Within r²SCAN+rVV10, Se-site Sb (Sb_Se) (site 2 of 5) in Cd4Zn2Se5Te (P3m1, no. 156) (1 in 15) is found to have a substitutional energy of 2.4 eV.